r2SCAN run on amorphous InGaZnO4 of low density (5.24 g/cm³), O atom (bonded to 1 In, 1 Ga and 1 Zn; 3.70 Å from the defect) at interstitial H (charge +1; as a hydroxyl; nearest metals Zn at 2.5 Å, In at 2.7 Å, Ga at 3.2 Å, Ga at 3.4 Å and Zn at 3.5 Å) (remark: not checked against measurements; a learned potential made the glass; without the cell's charged background, about 0.2 eV higher per unit of positive charge; with the core hole its sign may differ) finished: initial-state O 1s binding-energy shift (relative to its element's mean in the defect-free film) = -0.09 eV, initial-state O 1s binding-energy shift (relative to the same atom without the defect) = -0.15 eV
r2SCAN run on amorphous In-Ga-Zn oxide (In:Ga:Zn = 1:3:2), O atom (bonded to 2 In and 2 Ga; 3.36 Å from the defect) at an O vacancy (charge +2; the missing O was bonded to 3 Ga; nearest metals Ga at 1.9 Å, Ga at 1.9 Å, Ga at 2.4 Å, Zn at 2.7 Å and Zn at 3.1 Å) (remark: not checked against measurements; a learned potential made the glass; without the cell's charged background, about 0.2 eV higher per unit of positive charge; with the core hole its sign may differ) finished: initial-state O 1s binding-energy shift (relative to its element's mean in the defect-free film) = 0.70 eV, initial-state O 1s binding-energy shift (relative to the same atom without the defect) = 0.28 eV
r2SCAN run on non-crystalline In–Ga–Zn oxide with [In]:[Ga]:[Zn] = 3:1:1, O atom (bonded to 2 In, 1 Ga and 1 Zn; 3.53 Å from the defect) at interstitial H (charge -1; as a hydroxyl; nearest metals In at 2.5 Å, In at 2.6 Å, In at 2.7 Å, Zn at 2.8 Å and In at 2.8 Å) (remark: not checked against measurements; a learned potential made the glass; metals trap two of the electrons, and in HSE06 such forms are almost never as stable as charge +1; includes a lasting rearrangement of the glass; without the cell's charged background, about 0.2 eV higher per unit of positive charge; with the core hole its sign may differ) finished: initial-state O 1s binding-energy shift (relative to its element's mean in the defect-free film) = 0.38 eV, initial-state O 1s binding-energy shift (relative to the same atom without the defect) = -0.09 eV
r2SCAN run on non-crystalline In–Ga–Zn oxide with [In]:[Ga]:[Zn] = 5:1:3, O atom (bonded to 1 In, 1 Ga and 1 Zn; 2.78 Å from the defect) at interstitial H (charge -1; as a hydroxyl; nearest metals Zn at 2.4 Å, Ga at 2.5 Å, In at 2.6 Å, In at 2.7 Å and In at 2.8 Å) (remark: not checked against measurements; a learned potential made the glass; metals trap two of the electrons, and in HSE06 such forms are almost never as stable as charge +1; without the cell's charged background, about 0.2 eV higher per unit of positive charge; with the core hole its sign may differ) finished: initial-state O 1s binding-energy shift (relative to its element's mean in the defect-free film) = 0.02 eV, initial-state O 1s binding-energy shift (relative to the same atom without the defect) = 0.15 eV
r2SCAN run on amorphous In-Ga-Zn oxide (In:Ga:Zn = 10:1:1), O atom (bonded to 4 In; 3.97 Å from the defect) at interstitial H (charge -1; as a hydroxyl; nearest metals In at 2.4 Å, In at 2.5 Å, In at 2.5 Å, In at 2.6 Å and In at 3.1 Å) (remark: not checked against measurements; a learned potential made the glass; it may ionize in a larger cell; metals trap two of the electrons, and in HSE06 such forms are almost never as stable as charge +1; includes a lasting rearrangement of the glass; without the cell's charged background, about 0.2 eV higher per unit of positive charge; with the core hole its sign may differ) finished: initial-state O 1s binding-energy shift (relative to its element's mean in the defect-free film) = -0.08 eV, initial-state O 1s binding-energy shift (relative to the same atom without the defect) = 0.14 eV
r2SCAN run on non-crystalline In–Ga–Zn oxide with [In]:[Ga]:[Zn] = 4:2:3, O atom (neighbours Ga at 1.92 Å (which has 4 O), Zn at 1.96 Å (3 O), Zn at 2.00 Å (4 O), Zn at 2.13 Å (4 O); 2.62 Å from the defect) at an O vacancy holding one H (charge +1; as H on metal; the missing O was bonded to 2 In and 2 Zn; nearest metals In at 2.0 Å, Zn at 2.2 Å, In at 2.3 Å, Zn at 2.6 Å and In at 3.4 Å) (remark: not checked against measurements; a learned potential made the glass; without the cell's charged background, about 0.2 eV higher per unit of positive charge; with the core hole its sign may differ) finished: initial-state O 1s binding-energy shift (relative to its element's mean in the defect-free film) = 0.54 eV, initial-state O 1s binding-energy shift (relative to the same atom without the defect) = 0.41 eV
r2SCAN run on a-Ga-Zn-O (cation ratio Ga:Zn = 1:2), O atom (bonded to 1 Ga and 3 Zn; 2.78 Å from the defect) at an O vacancy (charge +2; the missing O was bonded to 1 Ga and 2 Zn; nearest metals Zn at 2.5 Å, Zn at 2.5 Å, Ga at 2.9 Å, Ga at 3.1 Å and Ga at 3.4 Å) (remark: not checked against measurements; a learned potential made the glass; includes a lasting rearrangement of the glass; without the cell's charged background, about 0.2 eV higher per unit of positive charge; with the core hole its sign may differ) finished: initial-state O 1s binding-energy shift (relative to its element's mean in the defect-free film) = 0.55 eV, initial-state O 1s binding-energy shift (relative to the same atom without the defect) = 0.30 eV
r2SCAN run on a-In-Ga-O (cation ratio In:Ga = 3:1), O atom (bonded to 4 In; 3.85 Å from the defect) at an O vacancy (charge +2; the missing O was bonded to 2 In and 2 Ga; nearest metals In at 2.2 Å, Ga at 2.4 Å, In at 2.5 Å, Ga at 2.6 Å and Ga at 3.4 Å) (remark: not checked against measurements; a learned potential made the glass; includes a lasting rearrangement of the glass; without the cell's charged background, about 0.2 eV higher per unit of positive charge; with the core hole its sign may differ) finished: initial-state O 1s binding-energy shift (relative to its element's mean in the defect-free film) = 0.04 eV, initial-state O 1s binding-energy shift (relative to the same atom without the defect) = 0.03 eV
r2SCAN run on non-crystalline In–Ga–Zn oxide with [In]:[Ga]:[Zn] = 1:1:2, O atom (bonded to 1 In and 3 Zn; 3.09 Å from the defect) at an O vacancy holding two H (charge +2; as one H on metal and a hydroxyl; the missing O was bonded to 1 In and 3 Zn; nearest metals Zn at 2.0 Å, Zn at 2.0 Å, In at 2.1 Å, Zn at 2.4 Å and Zn at 3.6 Å) (remark: not checked against measurements; a learned potential made the glass; without the cell's charged background, about 0.2 eV higher per unit of positive charge; with the core hole its sign may differ) finished: initial-state O 1s binding-energy shift (relative to its element's mean in the defect-free film) = 0.38 eV, initial-state O 1s binding-energy shift (relative to the same atom without the defect) = 0.33 eV
r2SCAN run on amorphous In-Zn oxide (In:Zn = 1:5), O atom (bonded to 1 In and 3 Zn; to 4 Zn without the defect; 3.01 Å from the defect) at interstitial H (charge -1; as H on metal; nearest metals Zn at 1.6 Å, Zn at 1.7 Å, Zn at 2.4 Å, Zn at 2.6 Å and Zn at 3.1 Å) (remark: not checked against measurements; a learned potential made the glass; usually not the lowest form at this charge; without the cell's charged background, about 0.2 eV higher per unit of positive charge; with the core hole its sign may differ) finished: initial-state O 1s binding-energy shift (relative to its element's mean in the defect-free film) = 0.22 eV, initial-state O 1s binding-energy shift (relative to the same atom without the defect) = 0.03 eV
r2SCAN run on non-crystalline In–Ga–Zn oxide with [In]:[Ga]:[Zn] = 4:1:1, O atom (bonded to 4 In; 2.75 Å from the defect) at an O vacancy holding one H (charge +1; as H on metal; the missing O was bonded to 3 In and 1 Ga; nearest metals In at 2.1 Å, Ga at 2.2 Å, In at 2.3 Å, In at 2.7 Å and Zn at 3.0 Å) (remark: not checked against measurements; a learned potential made the glass; without the cell's charged background, about 0.2 eV higher per unit of positive charge; with the core hole its sign may differ) finished: initial-state O 1s binding-energy shift (relative to its element's mean in the defect-free film) = 0.19 eV, initial-state O 1s binding-energy shift (relative to the same atom without the defect) = 0.16 eV
r2SCAN run on Ga2O3 in the amorphous state, O atom (bonded to 3 Ga; 3.19 Å from the defect) at interstitial H (charge +1; as a hydroxyl; nearest metals Ga at 2.4 Å, Ga at 2.5 Å, Ga at 2.6 Å, Ga at 2.7 Å and Ga at 3.2 Å) (remark: not checked against measurements; a learned potential made the glass; without the cell's charged background, about 0.2 eV higher per unit of positive charge; with the core hole its sign may differ) finished: initial-state O 1s binding-energy shift (relative to its element's mean in the defect-free film) = 0.15 eV, initial-state O 1s binding-energy shift (relative to the same atom without the defect) = 0.02 eV
r2SCAN run on a-In-Zn-O (cation ratio In:Zn = 2:1), O atom (bonded to 1 In and 3 Zn; 2.05 Å from the defect) at interstitial H (charge +1; as a hydroxyl; nearest metals Zn at 2.4 Å, Zn at 2.5 Å, In at 2.6 Å, In at 2.7 Å and In at 2.9 Å) (remark: not checked against measurements; a learned potential made the glass; without the cell's charged background, about 0.2 eV higher per unit of positive charge; with the core hole its sign may differ) finished: initial-state O 1s binding-energy shift (relative to its element's mean in the defect-free film) = 0.18 eV, initial-state O 1s binding-energy shift (relative to the same atom without the defect) = 0.15 eV
r2SCAN run on non-crystalline In–Ga–Zn oxide with [In]:[Ga]:[Zn] = 2:3:1, O atom (bonded to 3 Ga; 3.60 Å from the defect) at interstitial H (charge -1; as a hydroxyl; nearest metals Ga at 2.4 Å, In at 2.6 Å, Ga at 2.6 Å, In at 3.0 Å and Zn at 3.1 Å) (remark: not checked against measurements; a learned potential made the glass; metals trap two of the electrons, and in HSE06 such forms are almost never as stable as charge +1; without the cell's charged background, about 0.2 eV higher per unit of positive charge; with the core hole its sign may differ) finished: initial-state O 1s binding-energy shift (relative to its element's mean in the defect-free film) = -0.16 eV, initial-state O 1s binding-energy shift (relative to the same atom without the defect) = -0.12 eV
r2SCAN run on amorphous In-Zn oxide (In:Zn = 1:3), O atom (bonded to 1 In and 3 Zn; 3.42 Å from the defect) at interstitial H (charge +1; as a hydroxyl; nearest metals Zn at 2.4 Å, Zn at 2.4 Å, Zn at 2.5 Å, Zn at 2.9 Å and Zn at 2.9 Å) (remark: not checked against measurements; a learned potential made the glass; without the cell's charged background, about 0.2 eV higher per unit of positive charge; with the core hole its sign may differ) finished: initial-state O 1s binding-energy shift (relative to its element's mean in the defect-free film) = 0.56 eV, initial-state O 1s binding-energy shift (relative to the same atom without the defect) = 0.10 eV
r2SCAN run on non-crystalline In–Ga–Zn oxide with [In]:[Ga]:[Zn] = 2:1:1, O atom (bonded to 4 In; 3.77 Å from the defect) at interstitial H (charge -1; as a hydroxyl; nearest metals Ga at 2.4 Å, Ga at 2.7 Å, In at 2.7 Å, Ga at 2.8 Å and Ga at 3.1 Å) (remark: not checked against measurements; a learned potential made the glass; the structure isn't a minimum in HSE06; it may ionize in a larger cell; metals trap two of the electrons, and in HSE06 such forms are almost never as stable as charge +1; without the cell's charged background, about 0.2 eV higher per unit of positive charge; with the core hole its sign may differ) finished: initial-state O 1s binding-energy shift (relative to its element's mean in the defect-free film) = -0.39 eV, initial-state O 1s binding-energy shift (relative to the same atom without the defect) = 0.06 eV
r2SCAN run on amorphous In2O3, O atom (bonded to 4 In; 3.69 Å from the defect) at interstitial H (charge +1; as a hydroxyl; nearest metals In at 2.5 Å, In at 2.5 Å, In at 2.7 Å, In at 2.8 Å and In at 2.9 Å) (remark: not checked against measurements; a learned potential made the glass; without the cell's charged background, about 0.2 eV higher per unit of positive charge; with the core hole its sign may differ) finished: initial-state O 1s binding-energy shift (relative to its element's mean in the defect-free film) = 0.30 eV, initial-state O 1s binding-energy shift (relative to the same atom without the defect) = 0.10 eV
r2SCAN run on a-In-Zn-O (cation ratio In:Zn = 5:1), O atom (bonded to 3 In and 1 Zn; 3.64 Å from the defect) at an O vacancy (charge 0; the missing O was bonded to 4 In; nearest metals In at 2.0 Å, In at 2.1 Å, In at 2.3 Å, In at 2.4 Å and In at 3.5 Å) (remark: not checked against measurements; a learned potential made the glass; it may ionize in a larger cell; with the core hole its sign may differ) finished: initial-state O 1s binding-energy shift (relative to its element's mean in the defect-free film) = -0.15 eV, initial-state O 1s binding-energy shift (relative to the same atom without the defect) = 0.06 eV